amorphous InGaO_x (In/Ga = 1/1), nearest metal to an H on metal at an O vacancy holding two H (charge 0) by HSE06 ΔSCF on r2SCAN geometries (remark: not checked against measurements; a learned potential made the glass; some sites include a lasting rearrangement of the glass) → In 3d binding energy minus its mean value in the defect-free film (averaged over 7 In sites) -0.04 eV, In 3d CLS (min. of 7 In sites, site BE minus average In BE in the defect-free film) -0.35 eV, shift in In 3d core-electron binding energy (ΔCEBE) from the In average of the film without defects, maximum of 7 indium sites 0.24 eV, 1σ scatter in ΔE_B(In 3d) over 7 sites where the atom is In 0.21 eV
amorphous InGaO_x (In/Ga = 1/2), H on metal at an O vacancy holding two H (charge +2) by LAK on r2SCAN geometries (remark: such values missed their lab check, which had only other elements; a learned potential made the glass; some sites aren't minima in HSE06; some sites include a lasting rearrangement of the glass) → site-averaged ²H NMR quadrupolar coupling magnitude C_Q (8 sites) 0.070 MHz, min abs(C_Q) for ²H over 8 sites 0.039 MHz, highest absolute value of C_Q(²H) across 8 sites 0.095 MHz, standard deviation (1σ) of the magnitude of the ²H quadrupolar coupling constant C_Q over 8 sites 0.018 MHz, size of the quadrupole coupling C_Q of ²H, mean over the 3 sites where it's bonded to 1 Ga 0.080 MHz, size of the quadrupole coupling C_Q of ²H, mean over the 3 sites where it's bonded to 2 Ga 0.065 MHz
4H-carborundum, vanadium replacing Si complexed with a Si antisite on the C site, 4H polytype, charge -1, spin 1, on the quasi-cubic site of C and the quasi-cubic site of Si, about C3v symmetry, nucleus: Si with 4 C at 1.84 to 1.89 Å, 3.18 Å from the atom with the most spin, mean of 6 alike by DFT-HSE06 (remark: the isotropic part lacks core polarization) → smallest-magnitude principal value of the ²⁹Si hyperfine tensor -6.39 MHz, middle principal silicon-29 HFC value by magnitude -6.90 MHz, ²⁹Si principal hyperfine coupling constant of largest magnitude -8.53 MHz
CuAu-I ordered In0.5Ga0.5As (space group P-4m2, tetragonal), Te replacing As complexed with C replacing As, chemically ordered alloy, most stable configuration at every charge state by DFT-HSE06 (remark: not checked against measurements) → relaxation volume in charge state 0 -16.5 Å^3, dE_f/dε for biaxial strain in the (001) plane, tension positive, q = 0 56 meV/%, minimum strain derivative of the defect formation energy over orientations, uniaxial tension along [100] of the tetragonal cell, charge state 0 23 meV/%, max. dE_f/dε over orientations (uniaxial stress ∥ [100], tetragonal cell, tensile ε > 0, q = 0) 32 meV/%
cleavage of the Si–N bond of the silicon nitride cluster model Si(NHSiH3)2(NH2)-NH2 by H3PO4 in aqueous solution, plus 3 explicit H2O, etchant conc. 1 M, proceeding associatively on a path other than the lowest found by ωB97M-V/C-PCM//B3LYP-D4 (remark: this method missed its lab check; ωB97M-V's Si-N barriers are far below those from measured etch rates) → Gibbs free energy barrier at 25 °C (largest rise from the reactants or any preceding minimum) 25.4 kJ/mol
Ni growth on Ni(111) by thermal ALD from the amidinate Ni(Me-amd)2 and then O2, doses: 10 Pa for 2 s then 100 Pa for 10 s, with 5 s purges, Me-amd: N,N'-dimethylacetamidinate by a mean-field microkinetic model on RPBE//rev-vdW-DF2 (worse than guessing on published processes) (remark: this model missed its lab check; the growth of metal is probably false, as such processes give oxides; the model has no sink for the precursor's carbon, so any that stays limits growth; saturation is unsure, as dense layers rebuild the surface; no growth of Ni; that may be false, as this functional puts deposition too far uphill) → net Ni growth per cycle at 300 °C 0.00 atoms/nm², net Ni growth per cycle at 400 °C 0.00 atoms/nm²
zinc-blende ZnS (space group F-43m), interstitial Ti by DFT-r2SCAN (remark: the spin is unsure; a lower state may be missing) → unpaired-spin count for q = +4 0.0, unpaired-spin count for q = +3 1, unpaired-spin count for q = +2 2, unpaired-spin count for q = +1 3, Ti site-projected magnetic moment inside the PAW augmentation sphere, defect charge +3 0.83 μB, Ti site-projected magnetic moment inside the PAW augmentation sphere, defect charge +2 1.51 μB
SiO2-covered Si(111) (model #2), Si atom (bonded to 3 Si at 2.36 to 2.37 Å; 0.0 Å from the defect's centre; 0.6 Å into the Si from the interface) at a Si dangling bond (backed by three Si, a centre of the Pb family) (charge -1; 0.6 Å into the Si from the interface) in a stack by r2SCAN ΔSCF on HSE06 geometries (remark: atoms' shifts narrowly missed their lab check; one small model of the interface; the frozen core made Si's shifts 12% too large in test molecules) → Si 2p core-level shift (CLS) referenced to the same atom in the defect-free cell -1.51 eV
bare Mo(110) slab, C atom (bonded to O and Cr; one of 3 alike) of intact adsorbed Cr(CO)6, coverage = 0.89/nm2 by RPBE ΔSCF on r2SCAN+rVV10 geometries (remark: not checked against measurements) → C 1s CLS with the bare substrate's work function added, vs. gaseous Cr(CO)6 (C site bonded to O and Cr) -2.84 eV
H2 adsorbed on Rh(111) precovered with 1.9 hfac per nm², 1.57 nm² cell, hfac: hexafluoroacetylacetonate by rev-vdW-DF2 → Bader charge on the adsorbate (net) 0.06 e, ΔΦ_ads -0.06 eV, maximum harmonic vibrational wavenumber of the adsorbate 2416 cm^-1
oxidation of the Ge–Si bond in the SiGe cluster model GeH3-SiH3 by H2SO5 in aqueous solution, 3 extra waters included explicitly, relative to the preassociated etchant at 1 M, single-step oxidation path by r2SCAN-D4/SMD//B3LYP-D4 (remark: this method missed its lab check; another saddle is lower in this method; ωB97M-V's barriers for Ge and SiGe are far above those from measured etch rates) → Gibbs free energy barrier at 25 °C (largest rise from the reactants or any preceding minimum) 87.9 kJ/mol, log10 k (Eyring, per bond, k in s⁻¹, 25 °C, 1 M preassociated etchant) -2.6
amorphous GaZnO_x (Ga/Zn = 5/1), O atom (bonded to 3 Ga at 1.86 to 1.90 Å) (the 3rd highest in coupling of 3 such), pristine, quenched model 7 by HSE06 on r2SCAN geometries (remark: such values missed their lab check; a learned potential made the glass) → ¹⁷O quadrupole coupling constant (C_Q) 5.83 MHz
3C-gallium(III) phosphide, Hf replacing Ga, charge -1, spin 1, about C3v symmetry, nucleus: Hf with 4 P at 2.48 to 2.49 Å, part of the defect and with the most spin by DFT-HSE06 (remark: hardly checked against measurements for such a metal; the orbital term is left out, and may be large; the isotropic part lacks core polarization) → ¹⁷⁷Hf principal hyperfine coupling constant (smallest in magnitude) -10.8 MHz, principal component of A(¹⁷⁷Hf) with the second-largest magnitude -10.8 MHz, largest-magnitude principal value of the ¹⁷⁷Hf hyperfine tensor -13.0 MHz
distorted form of the adsorbate-free c-TaN(100) surface, surface N atom (bonded to 4 Ta, and to Al of the adsorbate; 0.3 Å above the adsorbate-free surface's top heavy atom) beside intact adsorbed AlMe2(OiPr), coverage = 0.65/nm2 by r2SCAN ΔSCF on r2SCAN+rVV10 geometries (remark: its lab check passed, but had no case like this; the thin slab distorts; the surface is metastable, as it has a lower form; the slab is probably too thin, so it may be 0.4 eV off) → N 1s core-level binding energy (CLBE, Fermi-level reference, aligned to one measured peak) 397.71 eV, binding energy offset of the nitrogen 1s photoemission peak from the substrate's own peak -0.72 eV, initial-state contribution to the N 1s core-level shift relative to the substrate peak -0.93 eV, N 1s XPS shift due to final-state effects, measured from the substrate's own peak 0.21 eV
gaseous WFCl, name: chlorofluorotungsten by binary-encounter-Bethe (BEB) theory on G0W0 levels//ωB97X-D3(BJ) (remark: not checked against measurements; a ground state's spin is unsure) → rate coefficient for ionization by electron impact (Maxwell–Boltzmann distribution, k_BT_e = 2 eV) 5.9e-16 m³/s, rate coefficient for ionization by electron impact (Maxwell–Boltzmann distribution, k_BT_e = 3 eV) 3.6e-15 m³/s, rate coefficient for ionization by electron impact (Maxwell–Boltzmann distribution, k_BT_e = 5 eV) 1.8e-14 m³/s, rate coefficient for ionization by electron impact (Maxwell–Boltzmann distribution, k_BT_e = 10 eV) 8e-14 m³/s
Ru(0001) surface with a 1/4 ML p(2×2) oxygen adlayer in hcp hollow sites, F atom (bonded to C; one of 3 alike) of intact adsorbed CF3, coverage = 0.99/nm2 by PBEsol ΔSCF on r2SCAN+rVV10 geometries (remark: not checked against measurements) → ΔBE(F 1s) vs. F bonded to H in HF(g) (adsorbate-free surface work function Φ added) -3.43 eV
amorphous Ga-Zn oxide (Ga:Zn = 2:1), Ga atom (bonded to 4 O; 3.13 Å from the defect) at an O vacancy holding two H (charge 0; as two H on metals; the missing O was bonded to 2 Ga and 1 Zn; nearest metals Ga at 1.7 Å, Ga at 1.9 Å, Zn at 2.0 Å, Zn at 3.0 Å and Ga at 3.1 Å) by DFT-r2SCAN (remark: not checked against measurements; a learned potential made the glass; with the core hole its sign may differ) → initial-state Ga 1s core-level binding energy shift relative to the Ga average in the defect-free film -0.16 eV, defect-induced initial-state shift in the Ga 1s binding energy of the same atom 0.04 eV
isolated Au adatom at the A-type step (square microfacet) of Pt(111) by transition-state theory on PBEsol (remark: the same calculation in r2SCAN+rVV10 missed its lab check on barriers; the prefactor is assumed, and may be tenfold off) → Γ_ex per path for step descent at 25 °C 4.2 s⁻¹, Γ_ex per path for step descent at 100 °C 870 s⁻¹, Γ_ex per path for step descent at 250 °C 380000 s⁻¹, Γ_ex per path for step descent at 400 °C 1.1e+07 s⁻¹
amorphous HfOF2 (a-HfOF2), reaction Hf* + 4 F* + 4 Zn(C2H5)2(g) → Hf vacancy + Hf(C2H5)4(g) + 4 ZnF(C2H5)(g) at a top Hf atom (originally bonded to 6 F), A = 1.39 nm² per surface cell by r2SCAN+rVV10 (remark: this method missed its lab check on which materials etch; one site of one small amorphous model) → energy of the overall reaction per atom removed 7.83 eV
α-quartz SiO2(10-10) with 7.6 vicinal silanols per nm², C atom (in C2H6In; bonded to 3 H and In; one of 2 alike) of the adsorbed product of the step O-H* + InMe3 → O-InMe2* + CH4, coverage = 0.76/nm2 by r2SCAN on r2SCAN+rVV10 geometries (remark: the product may have lower forms) → net Bader charge of the carbon atom in the ground state -0.32 e, C Bader charge (core-hole state, incl. hole charge) -1.22 e, increase in the adsorbate's Bader electron population with the core hole (an overestimate of the charge transfer) 0.11
hafnium dioxide (space group Pca21, orthorhombic), Zr replacing Hf complexed with Y replacing Hf, charge 0, spin 1/2, about C1 symmetry, nucleus: O with 3 Hf at 2.13 to 2.25 Å and 1 O at 2.35 Å, with the most spin by DD-PBE0 on HSE06 geometries (remark: the electron may be partly the host's own) → ¹⁷O hyperfine coupling (A_xx + A_yy + A_zz)/3 -48.8 MHz, anisotropic ¹⁷O hyperfine coupling constant b (A∥ = a + 2b) -90.1 MHz, ¹⁷O NQCC -8.91 MHz, Voronoi atomic spin population ρ 0.569 electrons
CaMgSi2O6 in non-crystalline form, reaction Mg-O + NH3 → Mg-NH2 + H-O of one molecule with one Mg-O bond, reacting bond 1.97 Å, picked for a low product, attacked Mg CN(O) = 4, leaving O CN = 1 Si + 2 Mg, angles to the bond 112°/125° by PBE0-D3(BJ) on r2SCAN+rVV10 geometries (remark: a learned potential made the glass) → calculated Γ-point band gap of the cell before the molecule is introduced 6.39 eV, calculated Γ-point band gap of the supercell in the pre-reaction complex 6.44 eV
amorphous In-Zn oxide (In:Zn = 1:3), H on metal at an O vacancy holding one H (charge +1) by LAK on r2SCAN geometries (remark: such values missed their lab check, which had only other elements; a learned potential made the glass; some sites aren't minima in HSE06; some sites include a lasting rearrangement of the glass) → size of the quadrupole coupling C_Q of ²H, mean over the 8 sites where it's bonded to 2 Zn 0.051 MHz
ordered In0.25Al0.75P (space group P-43m, cubic), Si in an interstitial position, atomically ordered alloy by DD-RSH-CAM (remark: a lower state may be missing; the guest may have taken a host atom's site; this method missed its lab check) → upper limit of the stable charge-state range 4 e
a-In–Ga–Zn–O with cation ratio In:Ga:Zn = 3:2:1, O atom (bonded to 1 In and 2 Zn; 3.25 Å from the defect) at interstitial H (charge -1; as H on metal; nearest metals Ga at 1.6 Å, In at 2.3 Å, Zn at 2.7 Å, In at 2.8 Å and In at 3.3 Å) by HSE06 on r2SCAN geometries (remark: such values missed their lab check; a learned potential made the glass; usually not the lowest form at this charge) → ¹⁷O quadrupole coupling constant (C_Q) 6.49 MHz
wurtzite AlN with Zn on 16.7% of the cation sites and Hf on 16.7% of the cation sites, (0001) film at +1% biaxial strain, one quasi-random Al32Zn8Hf8N48 cell, uniform polarization reversal through the layered hexagonal structure by HSE06 on r2SCAN+rVV10 geometries → calculated band gap E_g (at the transition state) 2.05 eV
diamond (carbon), substitutional Be atom complexed with a substitutional As atom, most stable configuration of each charge state by DFT-HSE06 → relaxation volume in charge state -1 with the Fermi level at the valence band maximum 13.8 Å^3, relaxation volume in charge state -1 with the Fermi level at the conduction band minimum 12.9 Å^3, gradient of formation energy against tensile biaxial strain, (001) plane, charge -1, p-type limit (E_F at VBM) -711 meV/%, dE_f/dε for uniaxial stress ∥ [110] (ε > 0 in tension, q = -1, E_F = E_VBM, min. over orientations) -372 meV/%, max ∂E_form/∂ε for [110] uniaxial stress, tension positive, maximum taken over orientations, charge state q = -1, ε_F = VBM -332 meV/%
calcium difluoride (space group Fm-3m, cubic), Pd in an interstitial position, best-case growth conditions for incorporation, μ_Pd = 0 eV with the elemental standard state as zero by r2SCAN with HSE06 band edges (remark: a lower state may be missing; an unsure finite-size correction; not checked against measurements) → E_f(q = +4, E_F = E_VBM) -4.24 eV, E_f(q = +3, E_F = E_VBM) -4.58 eV, E_f(q = +2, E_F = E_VBM) -3.51 eV
H-terminated AlN(0001), reaction AlCH3(g) + H* → AlH(CH3)* (insertion in a surface bond) at a surface Al atom, H adatoms at 0.75 per surface atom, 1.00 nm² cell by HSE06-D3(BJ)//r2SCAN+rVV10 (remark: not checked against measurements) → activation energy from the adsorbed state 1.48 eV, saddle-point energy relative to the separated reactants -1.91 eV, activation energy for the back reaction 1.18 eV
amorphous In-Ga-Zn oxide (In:Ga:Zn = 1:1:2), O atom (bonded to 2 In and 2 Zn at 1.90 to 2.39 Å), defect-free, quenched sample 8 by HSE06 on r2SCAN geometries (remark: such values missed their lab check; a learned potential made the glass) → ¹⁷O quadrupole coupling constant (C_Q) 2.27 MHz
a-In–Ga–Zn–O with cation ratio In:Ga:Zn = 2:1:3, O atom (neighbours Ga at 1.83 Å (which has 4 O), Zn at 1.91 Å (4 O), In at 2.08 Å (5 O)), melt-quench model no. 3, without defects, 1 eV smearing, energy calibration from the experimental ZnO peak position by LAK with a full core hole on r2SCAN geometries (remark: such values missed their lab check; a learned potential made the glass) → rising-edge energy at 0.25 Mb in the O K-edge absorption spectrum 532.03 eV, center of mass of the O K-edge XAS spectrum between 528 and 548 eV 538.57 eV, energy of the 1st of 3 peaks in the oxygen K-edge X-ray absorption spectrum 535.4 eV, E_peak (O K-edge XAS, 2nd of 3 peaks) 538.4 eV, O K-edge XAS peak energy E_peak (3rd of 3) 542.7 eV
F-43m GaP containing 7.7×10²⁰ cm⁻³ of C_P defects (3.12% of P sites), periodic neutral impurities, r2SCAN lattice of the undoped host, spin-orbit coupling neglected by DFT-r2SCAN (remark: not checked against measurements) → rigid-band E_V − E_F of the undoped host at the same hole density 0.216 eV, g(E_F) of the undoped host in the rigid-band model at equal hole concentration 5.5e+21 per eV per cm³